Calculated properties

At the r²SCAN level, MgZr2Pt9 (P4/mmm) shows a reflectance (450 nm) of 63 %, a reflectance (550 nm) of 59 %, a reflectance (633 nm) of 60 % and a reflectance (650 nm) of 60 %.
At the r²SCAN level, Ti2TaNbC4 (P2/m) shows a colour CIELAB (L*) of 64, a colour CIELAB (a*) of 2, a colour CIELAB (b*) of -9 and a colour CIELAB (C*) of 9.
At the r²SCAN level, La₄RuZn₂ (No. 12) shows a mean Bader basin volume (La) of 27.3 Å³, a mean Bader basin volume (Ru) of 29.0 Å³ and a mean Bader basin volume (Zn) of 28.7 Å³.
At the r²SCAN level, TaCoIrCu (F-43m) shows a largest spin moment within a sphere of 1.35 μB.